Relaxed structures from a DFT study of Co on Zn's site in MgZnSe2 (P-4m2)

They can include metastable forms and reference structures, such as a clean host or a free molecule. Learned potentials proposed many of the starting structures, and made any amorphous part.

A periodic cell (CoMg12Se24Zn11, charge +1, net moment 4 μB), relaxed in r2SCAN+rVV10:
48
Lattice="-4.0806 -8.1612 -5.8158 4.0806 -8.1612 5.8158 -8.1612 4.0806 5.8158" pbc="T T T"
Zn -6.154 -6.117 -2.861
Co -2.047 -6.12 -2.908
Se -2.043 -8.125 -1.609
Se -2.047 -4.118 -1.601
Se -2.039 -12.238 -1.523
Se -6.121 -8.171 -1.526
Se -6.12 -4.06 -1.514
Mg -4.091 -8.148 0
Mg -8.169 -4.085 -0.003
Mg -4.089 -4.095 0.014
Se -4.064 -10.192 1.507
Se -0.01 -10.2 1.519
Se -8.155 -6.115 1.524
Se -4.075 -6.126 1.53
Se -0.014 -6.125 1.536
Se -4.092 -2.045 1.518
Se -0.028 -2.042 1.513
Se 0.039 -14.277 1.602
Se -8.213 -2.035 1.61
Zn -6.11 -10.198 2.878
Zn -2.047 -10.19 2.906
Zn -10.211 -6.159 2.857
Zn -6.115 -6.132 2.907
Zn -2.049 -6.124 2.926
Zn -2.06 -2.05 2.912
Zn -6.092 -2.045 2.949
Se -6.109 -12.224 4.281
Se -6.117 -8.174 4.282
Se -2.045 -8.171 4.306
Se 2.045 -8.157 4.3
Se -6.125 -4.095 4.291
Se -2.048 -4.082 4.292
Se -6.121 0.009 4.291
Mg -8.142 -12.247 5.801
Mg -8.15 -8.15 5.799
Mg 0 -8.156 5.822
Mg -4.091 -8.145 5.809
Mg -8.157 -4.07 5.816
Mg -4.081 -4.078 5.82
Mg -0.006 -4.076 5.81
Mg -8.154 -0.017 5.817
Mg -4.08 -0.004 5.819
Se 0.018 -6.112 7.342
Se -4.084 -2.04 7.343
Se -4.065 -6.123 7.351
Zn -6.118 -6.081 8.688
Zn -2.02 -6.111 8.729
Zn -6.119 -2.038 8.719

A periodic cell (CoMg12Se24Zn11, charge +3), relaxed in r2SCAN+rVV10:
48
Lattice="-4.0806 -8.1612 -5.8158 4.0806 -8.1612 5.8158 -8.1612 4.0806 5.8158" pbc="T T T"
Co -2.053 -6.107 -2.925
Zn -6.213 -6.093 -2.803
Se -2.077 -8.023 -1.736
Se -2.034 -4.184 -1.734
Se -6.141 -8.175 -1.572
Se -2.037 -12.218 -1.525
Se -6.126 -4.029 -1.522
Mg -8.157 -8.168 0.008
Mg -4.155 -8.126 0.003
Mg -8.177 -4.101 -0.007
Mg -4.114 -4.121 0.008
Se -4.055 -10.168 1.486
Se -0.027 -10.162 1.519
Se -8.144 -6.112 1.528
Se -4.065 -6.125 1.527
Se -4.113 -2.056 1.489
Se -0.06 -2.057 1.494
Se -0.028 -6.116 1.554
Se 0.117 -14.261 1.684
Se -8.3 -2.021 1.716
Zn -10.221 -6.225 2.763
Zn -6.099 -10.18 2.854
Zn -2.071 -10.149 2.909
Zn -6.096 -6.145 2.902
Zn -2.091 -2.078 2.906
Zn -2.063 -6.122 2.953
Zn -6.012 -2.054 3.018
Se -6.084 -12.201 4.263
Se -6.112 -8.174 4.276
Se -2.052 -8.164 4.324
Se 2.06 -8.15 4.301
Se -6.14 -4.108 4.282
Se -2.067 -4.077 4.287
Se -6.104 0.026 4.258
Mg -8.129 -8.091 5.781
Mg -4.106 -8.094 5.798
Mg 0.001 -8.148 5.816
Mg -4.086 -4.053 5.814
Mg -8.152 -4.025 5.811
Mg -0.023 -4.044 5.793
Mg -8.114 -0.046 5.805
Mg -8.103 4.049 5.776
Se 0.055 -6.089 7.314
Se -4.085 -2.03 7.349
Se -4.025 -6.098 7.357
Zn -6.101 -5.984 8.591
Zn -1.969 -6.081 8.719
Zn -6.116 -2.025 8.694

A periodic cell (CoMg12Se24Zn11, charge +3, net moment 2 μB), relaxed in r2SCAN+rVV10:
48
Lattice="-4.0806 -8.1612 -5.8158 4.0806 -8.1612 5.8158 -8.1612 4.0806 5.8158" pbc="T T T"
Zn -6.148 -6.119 -2.863
Co -2.047 -6.121 -2.915
Se -2.052 -8.101 -1.618
Se -2.058 -4.14 -1.616
Se -2.037 -12.229 -1.527
Se -6.134 -8.162 -1.536
Se -6.1 -4.066 -1.536
Mg -4.089 -12.228 -0.005
Mg -4.108 -8.134 0.013
Mg -0.017 -8.139 0.017
Mg -8.159 -4.089 -0.025
Mg -4.088 -4.098 0.031
Mg -0.006 -4.096 0.01
Se -4.056 -10.185 1.509
Se 0.004 -10.207 1.528
Se -8.169 -6.101 1.541
Se -4.101 -2.046 1.535
Se -0.035 -2.032 1.53
Se 0.061 -14.273 1.605
Se -4.08 -6.121 1.555
Se -0.014 -6.117 1.565
Se -8.232 -2.054 1.625
Zn -6.103 -10.195 2.872
Zn -2.041 -10.19 2.9
Zn -10.22 -6.158 2.857
Zn -6.123 -6.125 2.914
Zn -2.057 -6.124 2.945
Zn 2.042 -6.122 2.91
Zn -2.069 -2.05 2.931
Zn -6.088 -2.04 2.963
Se -6.093 -12.233 4.249
Se -6.112 -8.173 4.265
Se -2.032 -8.178 4.3
Se 2.065 -8.177 4.288
Se -6.156 -4.086 4.288
Se -2.063 -4.078 4.294
Se -6.14 0.015 4.28
Mg -8.114 -12.251 5.787
Mg -4.086 -8.161 5.792
Mg 0.016 -8.168 5.82
Mg -8.135 -8.15 5.788
Mg -4.101 -4.076 5.822
Mg -4.096 0.002 5.823
Se -4.054 -6.141 7.348
Se 0.035 -6.116 7.331
Se -4.09 -2.036 7.36
Zn -6.099 -6.091 8.668
Zn -1.998 -6.116 8.708

A periodic cell (CoMg12Se24Zn11, charge +3, net moment 4 μB), relaxed in r2SCAN+rVV10:
48
Lattice="-4.0806 -8.1612 -5.8158 4.0806 -8.1612 5.8158 -8.1612 4.0806 5.8158" pbc="T T T"
Co -2.049 -6.119 -2.905
Zn -6.172 -6.118 -2.845
Se -2.042 -8.095 -1.621
Se -2.044 -4.154 -1.618
Se -2.039 -12.24 -1.525
Se -6.127 -8.173 -1.533
Se -6.109 -4.062 -1.525
Mg 0.007 -8.153 0.02
Mg -4.105 -8.15 0.001
Mg -8.163 -4.098 -0.015
Mg -4.095 -4.103 0.025
Se -4.059 -10.191 1.517
Se -0.002 -10.21 1.537
Se -8.166 -6.109 1.536
Se -0.022 -6.125 1.547
Se -4.098 -2.048 1.526
Se -0.034 -2.042 1.529
Se 0.08 -14.291 1.618
Se -4.075 -6.135 1.55
Se -8.255 -2.031 1.627
Zn -6.112 -10.194 2.869
Zn -2.044 -10.186 2.905
Zn -10.22 -6.185 2.854
Zn -6.123 -6.133 2.906
Zn -2.048 -6.125 2.94
Zn -2.067 -2.059 2.921
Zn -6.066 -2.039 2.969
Se -6.096 -12.22 4.262
Se -6.117 -8.178 4.272
Se -2.037 -8.176 4.305
Se 2.061 -8.153 4.292
Se -6.147 -4.094 4.275
Se -2.063 -4.083 4.296
Se -6.136 0.023 4.269
Mg 0.018 -8.162 5.815
Mg -8.149 -8.139 5.794
Mg -4.089 -8.129 5.796
Mg -4.105 -4.073 5.819
Mg -0.01 -4.072 5.804
Mg -8.142 -0.015 5.83
Mg -4.098 0.004 5.812
Mg -8.124 4.048 5.788
Se 0.035 -6.114 7.34
Se -4.087 -2.032 7.342
Se -4.06 -6.125 7.357
Zn -2.001 -6.101 8.71
Zn -6.106 -6.043 8.673
Zn -6.12 -2.033 8.714

A periodic cell (CoMg12Se24Zn11, charge -1, net moment 2 μB), relaxed in r2SCAN+rVV10:
48
Lattice="-4.0806 -8.1612 -5.8158 4.0806 -8.1612 5.8158 -8.1612 4.0806 5.8158" pbc="T T T"
Mg -4.101 -8.122 -5.765
Zn -6.113 -6.12 -2.95
Zn -2.039 -10.163 -2.857
Se -2.064 -8.118 -1.553
Se -2.065 -4.123 -1.557
Se -2.038 -12.247 -1.517
Se -6.14 -8.161 -1.527
Se -6.138 -4.084 -1.537
Mg -0.013 -12.277 0.048
Mg -4.08 -12.24 0.004
Mg -8.166 -8.157 0.013
Mg -4.067 -8.157 -0.032
Mg -0.046 -8.16 -0.041
Mg -8.153 -4.072 0.016
Mg -4.069 -4.085 -0.038
Mg -0.05 -4.077 -0.042
Se -4.092 -10.194 1.528
Se -0.006 -10.185 1.518
Se -8.158 -6.123 1.541
Se -4.088 -6.119 1.523
Se 0.006 -6.117 1.511
Se 0.019 -2.054 1.518
Se -8.094 -2.037 1.495
Se -4.05 -2.047 1.516
Se 0.017 -14.279 1.572
Co -10.117 -2.041 2.816
Zn -6.119 -10.206 2.93
Zn -2.037 -10.204 2.903
Zn -6.117 -6.124 2.921
Zn -2.034 -6.112 2.888
Zn 2.034 -6.121 2.911
Zn -6.098 -2.042 2.881
Zn -2.012 -2.033 2.895
Zn 2.018 -10.238 2.96
Se -6.137 -12.239 4.319
Se -6.129 -8.165 4.312
Se 2.037 -8.154 4.298
Se -2.04 -8.148 4.277
Se -6.114 -4.077 4.297
Se -2.041 -4.078 4.29
Se -6.12 -0.005 4.296
Mg -4.07 -8.167 5.828
Mg -0.007 -8.16 5.816
Mg -4.081 -4.087 5.826
Se -0.038 -6.119 7.346
Se -4.1 -6.118 7.355
Se -4.077 -2.043 7.351
Zn -2.068 -6.116 8.744

A periodic cell (CoMg12Se24Zn11, charge -3), relaxed in r2SCAN+rVV10:
48
Lattice="-4.0806 -8.1612 -5.8158 4.0806 -8.1612 5.8158 -8.1612 4.0806 5.8158" pbc="T T T"
Mg -4.101 -8.076 -5.728
Zn -6.065 -6.109 -3.057
Co -2.042 -6.105 -2.855
Zn -2.04 -10.15 -2.804
Se -6.122 -8.144 -1.553
Se -2.046 -8.057 -1.611
Se -2.036 -4.161 -1.603
Se -2.038 -12.276 -1.509
Se -6.153 -4.098 -1.546
Mg -4.024 -8.15 -0.084
Mg -0.07 -8.165 -0.08
Mg -4.035 -4.087 -0.101
Mg -0.061 -4.069 -0.074
Mg -0.016 -12.315 0.083
Mg -8.156 -4.009 0.058
Se -4.11 -10.185 1.507
Se -0.016 -10.182 1.507
Se -8.169 -6.126 1.514
Se -4.102 -6.116 1.496
Se 0.004 -6.119 1.492
Se -4.042 -2.062 1.493
Se 0.041 -2.05 1.506
Se 0.145 -14.275 1.635
Se -8.327 -2.052 1.621
Zn -6.196 -2.034 2.735
Zn -6.126 -10.213 2.939
Zn -2.047 -10.219 2.893
Zn -6.138 -6.108 2.903
Zn -2.048 -6.136 2.859
Zn 2.028 -6.118 2.89
Zn -1.996 -2.021 2.872
Zn 1.99 -10.236 3.016
Se -6.147 -12.252 4.32
Se -6.141 -8.155 4.302
Se -2.085 -8.16 4.282
Se 2.031 -8.114 4.315
Se -6.125 -4.056 4.266
Se -2.044 -4.09 4.268
Se -6.129 -0.028 4.271
Mg -0.033 -8.162 5.812
Mg -4.099 -4.102 5.795
Mg -0.007 -4.09 5.816
Mg -4.082 0.016 5.783
Mg -4.108 -8.245 5.892
Se -4.148 -6.12 7.337
Se -0.085 -6.122 7.342
Se -4.077 -2.043 7.32
Zn -2.123 -6.129 8.739

A periodic cell (CoMg12Se24Zn11, charge -3, net moment 2 μB), relaxed in r2SCAN+rVV10 with forces of up to 0.13 eV/Å left:
48
Lattice="-4.0806 -8.1612 -5.8158 4.0806 -8.1612 5.8158 -8.1612 4.0806 5.8158" pbc="T T T"
Mg -4.066 -8.137 -5.779
Zn -6.143 -6.114 -2.932
Zn -2.039 -10.13 -2.839
Se -2.029 -12.239 -1.501
Se -6.136 -8.159 -1.512
Se -2.034 -8.071 -1.544
Se -2.025 -4.167 -1.549
Se -6.14 -4.08 -1.507
Mg 0.015 -12.252 0.036
Mg -8.171 -8.151 0.009
Mg -4.053 -8.152 -0.038
Mg -0.018 -8.155 -0.022
Mg -8.164 -4.056 0.035
Mg -4.047 -4.095 -0.047
Se -0.025 -14.274 1.543
Se -4.074 -10.191 1.499
Se 0.017 -10.185 1.529
Se -8.181 -6.121 1.533
Se -4.099 -6.121 1.509
Se 0.005 -6.117 1.526
Se -4.029 -2.053 1.483
Se 0.026 -2.048 1.525
Se -8.154 -2.044 1.551
Co -10.213 -2.041 2.757
Zn -6.108 -10.201 2.911
Zn -2.033 -10.21 2.909
Zn -6.131 -6.111 2.914
Zn -2.055 -6.125 2.902
Zn -6.095 -2.048 2.853
Zn -2.015 -2.035 2.911
Zn 2.037 -10.266 2.977
Se -6.118 -12.239 4.301
Se -6.119 -8.16 4.3
Se -2.063 -8.163 4.308
Se 2.052 -8.158 4.314
Se -6.111 -4.072 4.298
Se -2.052 -4.082 4.306
Se -6.108 -0.014 4.289
Mg -0.011 -8.162 5.806
Mg -4.092 -4.089 5.826
Mg -0.007 -4.077 5.812
Mg -8.173 0.001 5.791
Mg -4.093 -8.191 5.853
Se -4.11 -6.121 7.343
Se -0.046 -6.119 7.319
Se -4.078 -2.04 7.333
Zn -2.074 -6.126 8.74
Zn -6.118 -2.038 8.718

A periodic cell (CoMg12Se24Zn11, charge -2, net moment 1 μB), relaxed in r2SCAN+rVV10 with forces of up to 0.13 eV/Å left:
48
Lattice="-4.0806 -8.1612 -5.8158 4.0806 -8.1612 5.8158 -8.1612 4.0806 5.8158" pbc="T T T"
Mg -4.085 -8.143 -5.775
Zn -6.147 -6.116 -2.931
Zn -2.033 -10.154 -2.843
Se -2.038 -8.093 -1.557
Se -2.038 -4.167 -1.561
Se -2.037 -12.249 -1.503
Se -6.134 -8.164 -1.515
Se -6.141 -4.076 -1.513
Mg 0.003 -12.261 0.038
Mg -8.162 -8.159 0.016
Mg -4.05 -8.155 -0.037
Mg -0.027 -8.165 -0.031
Mg -8.156 -4.061 0.044
Mg -4.051 -4.092 -0.043
Mg -0.028 -4.085 -0.03
Se -4.086 -10.193 1.513
Se -0.001 -10.191 1.528
Se -8.162 -6.129 1.543
Se -4.09 -6.124 1.518
Se 0.006 -6.126 1.523
Se -4.029 -2.053 1.499
Se 0.026 -2.057 1.528
Se -0.032 -14.282 1.552
Se -8.137 -2.047 1.568
Co -10.209 -2.051 2.755
Zn -6.115 -10.209 2.922
Zn -2.041 -10.206 2.911
Zn -6.117 -6.123 2.92
Zn -2.043 -6.122 2.9
Zn 2.038 -6.125 2.908
Zn -6.083 -2.048 2.872
Zn -2.008 -2.034 2.909
Zn 2.019 -10.268 2.973
Se -6.122 -12.243 4.313
Se -6.116 -8.169 4.308
Se -2.058 -8.159 4.3
Se 2.039 -8.163 4.306
Se -6.105 -4.085 4.302
Se -2.046 -4.083 4.3
Se -6.108 -0.009 4.301
Mg -0.015 -8.162 5.816
Mg -4.082 -4.097 5.831
Mg -0.009 -4.08 5.82
Mg -4.08 -8.196 5.86
Se -0.054 -6.121 7.335
Se -4.077 -2.049 7.345
Se -4.109 -6.127 7.356
Zn -2.079 -6.128 8.747

A periodic cell (CoMg12Se24Zn11, net moment 3 μB), relaxed in r2SCAN+rVV10:
48
Lattice="-4.0806 -8.1612 -5.8158 4.0806 -8.1612 5.8158 -8.1612 4.0806 5.8158" pbc="T T T"
Mg -4.077 -8.157 -5.811
Zn -6.118 -6.123 -2.911
Co -2.042 -6.12 -2.904
Se -2.039 -12.241 -1.522
Se -6.127 -8.163 -1.528
Se -2.045 -8.143 -1.548
Se -6.128 -4.078 -1.528
Se -2.045 -4.097 -1.546
Mg 0.003 -12.24 0.005
Mg -4.083 -8.159 -0.009
Mg -0.005 -8.157 -0.009
Mg -8.162 -4.075 0.008
Mg -4.083 -4.084 -0.008
Mg -0.005 -4.085 -0.008
Se 0.021 -14.279 1.543
Se -4.081 -10.197 1.52
Se -0.003 -10.193 1.525
Se -8.158 -6.122 1.525
Se -4.081 -6.123 1.523
Se -0.002 -6.122 1.527
Se -8.186 -2.038 1.547
Se -4.085 -2.043 1.519
Se -0.007 -2.045 1.522
Zn -6.118 -10.201 2.908
Zn -2.043 -10.199 2.906
Zn -10.202 -6.123 2.902
Zn -6.118 -6.124 2.909
Zn -2.043 -6.121 2.909
Zn -6.122 -2.041 2.907
Zn -2.046 -2.04 2.905
Se -6.117 -12.239 4.292
Se -6.118 -8.162 4.293
Se -2.044 -8.162 4.293
Se 2.04 -8.158 4.297
Se -6.119 -4.082 4.289
Se -2.043 -4.079 4.289
Se -6.118 0 4.29
Mg -4.081 -8.161 5.825
Mg -0.003 -8.159 5.817
Mg -4.081 -4.079 5.817
Mg -0.002 -4.077 5.813
Mg -4.081 -0.001 5.818
Se -4.074 -6.115 7.345
Se 0.003 -6.117 7.339
Se -4.079 -2.04 7.343
Zn -6.118 -6.115 8.722
Zn -2.034 -6.12 8.729
Zn -6.12 -2.039 8.722

A periodic cell (CoMg12Se24Zn11, charge +2, net moment 5 μB), relaxed in r2SCAN+rVV10 with forces of up to 0.12 eV/Å left:
48
Lattice="-4.0806 -8.1612 -5.8158 4.0806 -8.1612 5.8158 -8.1612 4.0806 5.8158" pbc="T T T"
Zn -6.165 -6.118 -2.854
Co -2.045 -6.117 -2.905
Se -2.044 -8.09 -1.626
Se -2.048 -4.153 -1.625
Se -2.044 -12.242 -1.52
Se -6.118 -8.172 -1.527
Se -6.105 -4.062 -1.522
Mg -0.005 -8.155 0.012
Mg -4.094 -8.149 0.008
Mg -8.159 -4.088 -0.014
Mg -4.089 -4.104 0.023
Se -4.057 -10.194 1.507
Se 0.001 -10.215 1.53
Se -8.165 -6.103 1.535
Se -4.076 -6.134 1.541
Se -0.021 -6.125 1.535
Se -4.099 -2.049 1.519
Se -0.037 -2.039 1.531
Se 0.079 -14.294 1.629
Se -8.254 -2.029 1.63
Zn -6.108 -10.191 2.868
Zn -2.043 -10.187 2.905
Zn -10.219 -6.171 2.861
Zn -6.121 -6.129 2.909
Zn -2.049 -6.125 2.935
Zn -2.076 -2.061 2.926
Zn -6.08 -2.042 2.959
Se -6.097 -12.218 4.273
Se -6.12 -8.177 4.284
Se -2.034 -8.173 4.31
Se 2.057 -8.152 4.293
Se -6.152 -4.092 4.285
Se -2.06 -4.087 4.306
Se -6.139 0.021 4.279
Mg -8.151 -8.153 5.796
Mg 0.013 -8.165 5.817
Mg -4.087 -8.139 5.792
Mg -4.105 -4.069 5.817
Mg -0.009 -4.072 5.811
Mg -8.153 -0.013 5.823
Mg -4.095 0.01 5.812
Mg -8.128 4.058 5.792
Se 0.033 -6.118 7.33
Se -4.083 -2.03 7.335
Se -4.052 -6.13 7.352
Zn -6.102 -6.059 8.675
Zn -1.996 -6.103 8.717
Zn -6.118 -2.031 8.708

A periodic cell (CoMg24Se48Zn23, charge +1, net moment 4 μB), relaxed in r2SCAN+rVV10:
96
Lattice="0 8.1612 11.6317 8.1612 -12.2419 0 8.1612 12.2419 0" pbc="T T T"
Mg 8.164 4.082 0.002
Mg 12.237 4.085 0.004
Se 8.155 -6.132 1.53
Se 4.088 -2.029 1.527
Se 8.163 -2.044 1.527
Se 12.237 -2.041 1.526
Se 8.15 2.037 1.526
Se 12.249 2.042 1.528
Se 4.088 6.112 1.528
Se 8.165 6.124 1.525
Se 12.239 6.126 1.527
Se 8.154 10.212 1.526
Se 8.209 -10.199 1.596
Se 4.025 2.037 1.597
Zn 6.111 -6.115 2.904
Zn 10.203 -6.096 2.877
Zn 6.13 -2.05 2.904
Zn 10.201 -2.044 2.907
Co 2.035 2.04 2.911
Zn 6.145 2.041 2.936
Zn 10.2 2.039 2.913
Zn 14.253 2.039 2.938
Zn 6.132 6.129 2.903
Zn 10.201 6.124 2.907
Zn 6.11 10.194 2.902
Zn 10.2 10.172 2.87
Se 2.038 0.044 4.218
Se 2.036 4.033 4.225
Se 6.12 -4.082 4.284
Se 10.201 -4.095 4.287
Se 6.107 -0.007 4.283
Se 10.199 -0.005 4.289
Se 14.292 -0.007 4.286
Se 6.111 4.088 4.286
Se 10.202 4.084 4.29
Se 14.293 4.086 4.287
Se 6.121 8.161 4.283
Se 10.2 8.176 4.286
Mg 8.156 -4.078 5.809
Mg 4.084 0.007 5.82
Mg 8.16 0 5.818
Mg 12.238 0 5.819
Mg 4.089 4.066 5.823
Mg 8.162 4.087 5.824
Mg 12.239 4.087 5.825
Mg 4.084 8.163 5.809
Mg 8.156 8.16 5.811
Mg 12.242 8.16 5.809
Mg 8.152 12.249 5.823
Mg 8.151 16.311 5.83
Se 8.177 -6.122 7.332
Se 8.16 -2.044 7.338
Se 4.07 2.034 7.344
Se 8.158 2.04 7.345
Se 12.245 2.039 7.346
Se 4.066 6.115 7.328
Se 8.157 6.131 7.349
Se 12.248 6.133 7.35
Se 4.084 10.197 7.338
Se 8.175 10.205 7.329
Se 12.227 10.206 7.326
Se 8.168 14.276 7.346
Zn 6.115 -2.035 8.704
Zn 10.203 -2.041 8.706
Zn 6.121 2.033 8.727
Zn 10.202 2.04 8.723
Zn 2.042 6.119 8.727
Zn 6.111 6.121 8.717
Zn 10.202 6.122 8.725
Zn 14.292 6.123 8.721
Zn 6.127 10.204 8.709
Zn 10.202 10.203 8.724
Zn 6.118 14.273 8.731
Zn 10.201 14.279 8.74
Se 6.124 -0.015 10.115
Se 10.202 -0.013 10.105
Se 2.039 4.083 10.106
Se 6.118 4.08 10.099
Se 10.2 4.078 10.103
Se 14.282 4.08 10.098
Se 2.041 8.172 10.103
Se 6.114 8.172 10.106
Se 10.203 8.166 10.101
Se 14.29 8.179 10.104
Se 6.115 12.225 10.119
Se 10.203 12.237 10.107
Mg 8.171 0.01 11.619
Mg 4.081 4.079 11.625
Mg 8.16 4.083 11.624
Mg 12.24 4.086 11.625
Mg 0.01 8.154 11.619
Mg 4.072 8.153 11.618
Mg 8.165 8.157 11.628
Mg 12.239 8.16 11.63
Mg 4.068 12.252 11.624
Mg 8.157 16.319 11.625

A periodic cell (CoMg24Se48Zn23, charge -1, net moment 2 μB), relaxed in r2SCAN+rVV10:
96
Lattice="0 8.1612 11.6317 8.1612 -12.2419 0 8.1612 12.2419 0" pbc="T T T"
Mg 8.148 -8.199 0.041
Mg 4.069 -4.075 0.004
Mg 8.149 -4.089 -0.001
Mg 12.232 -4.09 0.007
Mg 4.082 0.014 0.016
Mg 16.312 0.036 0.042
Mg 4.087 4.065 0.017
Mg 8.155 8.167 0.003
Se 8.157 -6.113 1.523
Se 4.067 -2.046 1.53
Se 8.156 -2.04 1.521
Se 12.24 -2.04 1.524
Se 4.139 2.038 1.509
Se 8.185 2.041 1.517
Se 12.226 2.039 1.519
Se 4.065 6.125 1.529
Se 8.153 6.119 1.525
Se 12.236 6.119 1.526
Se 8.161 10.193 1.525
Se 8.165 -10.202 1.565
Co 2.109 2.042 2.802
Zn 6.123 -6.131 2.911
Zn 6.11 -2.034 2.906
Zn 10.198 -2.039 2.908
Zn 6.131 2.042 2.881
Zn 10.205 2.038 2.899
Zn 14.293 2.042 2.875
Zn 6.105 6.111 2.908
Zn 10.195 6.114 2.911
Zn 6.126 10.209 2.911
Zn 10.186 -6.173 2.956
Zn 10.194 10.253 2.96
Se 6.114 -4.081 4.291
Se 10.192 -4.074 4.285
Se 6.124 0.004 4.289
Se 10.193 0.002 4.292
Se 14.259 0.003 4.296
Se 2.033 0.054 4.259
Se 2.027 4.029 4.258
Se 6.119 4.076 4.292
Se 10.192 4.072 4.292
Se 14.258 4.077 4.297
Se 6.11 8.159 4.292
Se 10.195 8.151 4.286
Mg 8.157 -4.089 5.821
Mg 4.034 0.008 5.772
Mg 8.149 -0.006 5.816
Mg 12.234 -0.006 5.819
Mg 0.024 4.078 5.772
Mg 4.027 4.077 5.772
Mg 8.147 4.075 5.81
Mg 12.233 4.077 5.816
Mg 4.064 8.156 5.82
Mg 8.157 8.167 5.815
Mg 12.23 8.167 5.819
Mg 8.188 12.249 5.772
Se 8.149 -6.131 7.344
Se 8.161 -2.045 7.349
Se 4.084 2.044 7.329
Se 8.162 2.037 7.339
Se 12.227 2.038 7.345
Se 4.075 6.111 7.341
Se 8.16 6.115 7.334
Se 12.239 6.119 7.342
Se 8.147 10.21 7.339
Se 12.25 10.213 7.34
Se 8.149 14.287 7.326
Se 4.07 10.197 7.353
Zn 6.119 -2.039 8.733
Zn 10.195 -2.043 8.748
Zn 6.112 2.036 8.71
Zn 10.193 2.029 8.734
Zn 2.032 6.122 8.724
Zn 6.116 6.11 8.712
Zn 10.198 6.117 8.718
Zn 14.28 6.118 8.728
Zn 6.117 10.201 8.73
Zn 10.198 10.206 8.707
Zn 6.122 14.287 8.707
Zn 10.196 14.287 8.691
Se 6.119 0.009 10.104
Se 10.193 0.002 10.121
Se 2.033 4.072 10.101
Se 6.109 4.074 10.102
Se 10.193 4.08 10.104
Se 14.272 4.076 10.109
Se 6.114 8.143 10.091
Se 2.03 8.151 10.114
Se 10.196 8.16 10.094
Se 14.282 8.155 10.106
Se 6.117 12.258 10.093
Se 10.198 12.252 10.091
Mg 8.151 8.165 11.624
Mg 12.237 8.165 11.627
Mg 8.156 12.241 11.624
Mg 12.237 12.237 11.627

A periodic cell (CoMg24Se48Zn23, net moment 3 μB), relaxed in r2SCAN+rVV10:
96
Lattice="0 8.1612 11.6317 8.1612 -12.2419 0 8.1612 12.2419 0" pbc="T T T"
Mg 8.164 -8.166 0.008
Mg 0.004 0.007 0.006
Mg 4.076 0.008 0.008
Mg 4.077 4.075 0.009
Mg 12.242 4.081 -0.001
Se 8.186 -10.202 1.546
Se 8.161 -6.119 1.525
Se 4.081 -2.041 1.525
Se 8.162 -2.039 1.526
Se 12.242 -2.04 1.525
Se 4.055 2.041 1.549
Se 8.158 2.041 1.526
Se 12.244 2.04 1.525
Se 4.081 6.123 1.527
Se 8.161 6.121 1.527
Se 12.242 6.122 1.527
Se 8.161 10.201 1.524
Zn 6.122 -6.122 2.907
Zn 10.201 -6.128 2.908
Zn 6.12 -2.041 2.906
Zn 10.202 -2.043 2.907
Co 2.039 2.041 2.911
Zn 6.115 2.039 2.904
Zn 10.201 2.039 2.905
Zn 14.288 2.04 2.904
Zn 6.121 6.12 2.907
Zn 10.202 6.122 2.907
Zn 6.122 10.201 2.906
Zn 10.202 10.208 2.905
Se 6.121 -4.082 4.288
Se 10.202 -4.086 4.287
Se 2.038 0.023 4.268
Se 6.121 -0.001 4.288
Se 10.2 -0.001 4.288
Se 14.281 -0.001 4.288
Se 2.04 4.057 4.27
Se 6.121 4.08 4.288
Se 10.201 4.08 4.288
Se 14.281 4.08 4.289
Se 6.121 8.161 4.288
Se 10.202 8.165 4.286
Mg 8.161 -4.081 5.815
Mg 4.073 0.002 5.806
Mg 8.159 -0.001 5.816
Mg 12.24 -0.001 5.816
Mg 0.004 4.078 5.808
Mg 4.074 4.077 5.808
Mg 8.159 4.081 5.816
Mg 12.241 4.081 5.816
Mg 4.08 8.161 5.816
Mg 8.161 8.163 5.814
Mg 12.241 8.164 5.815
Mg 8.165 12.243 5.808
Se 8.164 -6.123 7.339
Se 8.163 -2.041 7.343
Se 4.08 2.038 7.34
Se 8.162 2.04 7.343
Se 12.242 2.04 7.342
Se 4.079 6.118 7.338
Se 8.161 6.123 7.343
Se 12.243 6.123 7.343
Se 4.08 10.201 7.344
Se 8.161 10.203 7.34
Se 12.242 10.206 7.339
Se 8.161 14.281 7.339
Zn 6.121 -2.04 8.721
Zn 10.202 -2.042 8.726
Zn 6.12 2.037 8.722
Zn 10.202 2.038 8.724
Zn 2.041 6.12 8.722
Zn 6.118 6.121 8.721
Zn 10.202 6.12 8.722
Zn 14.285 6.121 8.722
Zn 6.122 10.201 8.724
Zn 10.202 10.202 8.719
Zn 6.122 14.279 8.722
Zn 10.202 14.281 8.719
Se 6.125 -0.002 10.107
Se 10.202 -0.001 10.107
Se 2.04 4.079 10.103
Se 6.12 4.079 10.102
Se 10.201 4.08 10.104
Se 14.282 4.079 10.102
Se 2.041 8.159 10.104
Se 6.116 8.161 10.106
Se 10.202 8.162 10.102
Se 14.287 8.163 10.104
Se 6.117 12.24 10.108
Se 10.203 12.242 10.103
Mg 4.08 4.08 11.629
Mg 8.159 4.082 11.63
Mg 12.242 4.081 11.63
Mg 8.16 8.162 11.629
Mg 12.243 8.162 11.63
Mg 8.161 12.242 11.63
Mg 8.16 16.322 11.629
